Computed values

crystal  system  method  remark  infrared intensity (per cell, field normal to the surface) [km/mol]
a-SiO2 (4.1 OH/nm²)  band of the Si-O stretch of OH bonded to Si (mixed with the Si-O stretch of O bonded to Hf and Si; the higher in wavenumber of 2 such; one mode per cell) at the reacting site after the step O-H* + O-HfBr3* → (O)2HfBr2* + HBr (earlier: HfBr4 binds at O-H and loses Br as HBr), 1.5 nm² surface cell  r2SCAN+rVV10  not checked against measurements; one small patch, and a learned potential made the glass; the product may have lower forms  42